First-principles data

DFT (r2SCAN) gives HgAg2GeS2Te2 [C2, No. 5] (remark: without LO-TO splitting) a highest Γ-point phonon frequency of 356 cm-1.

r2SCAN+SOC gives Ge5SSe2Te2 [Cm] (remark: doubtful: it includes the strain energy of another functional's geometry) a ΔHf of -0.10 eV atom⁻¹.

DFT-PBEsol gives NiGe2 [Pnnm] (on the lattice of PtGe2) an electron-phonon coupling strength λ of 0.747 and an electronic MFP λe (T = 300 K) of 3.918 nm.

DFT (r2SCAN) predicts that Rb3Cs3H3Br2Cl [Cm, No. 8] has a calculated density of 3.221 g/cm³, an average nearest-neighbor distance of 3.199 Å, a unit-cell parameter a of 8.099 Å, a lattice parameter b of 14.02 Å, a unit-cell edge length c of 8.208 Å and a β angle of the conventional unit cell of 109.2 °.

EAM (force field) gives Ni2PtTi [Cmcm, No. 63] a softest optical mode frequency at q = 0 (negative if unstable) of 49.96 cm-1.

GFN1-xTB (tight binding) gives W2Mo2S7Se [P3m1] (+0.75% biaxial strain in the (0001) plane) (remark: doubtful: it relaxed to a cell whose proportions differ from the given one's by over 8%) a softest optical mode frequency at q = 0 (negative if unstable) of 14.93 cm-1.

DSH predicts that Ca2GeSe4 [Ama2, No. 40] (lattice parameters set to Sr2GeSe4 values) has a calculated bandgap energy of 3.25 eV.

DFT (LDA) predicts that InScYN3 [P3m1, No. 156] (-2% isotropic strain within the (0001) plane) has a strain energy Es of 13.84 meV per atom and a direction-averaged in-plane stress σip (positive for tension) of -9.263 GPa.

DFT (r2SCAN) gives HgMoO4 (mercury(II) molybdate) [C2/c, No. 15] (+2.4% strain along [100], no Poisson relaxation) a strain energy Es of 5.931 meV per atom and a uniaxial stress (+ tensile, − compressive) of 5.639 GPa.

AK13 gives Cd2BeTe3 [Cc, No. 9] a mean high-frequency relative permittivity of 6.718 and a static refractive index n(0) averaged over directions of 2.592.

DFT-PBEsol gives K2H2TeS [Cm, No. 8] an atomic volume of 24.0 Å³ per atom.

DFT (r2SCAN) gives Co2WTa3 [Fmm2, No. 42] (-0.75% isotropic strain within the (001) plane) a calculated bandgap energy of 0.00 eV.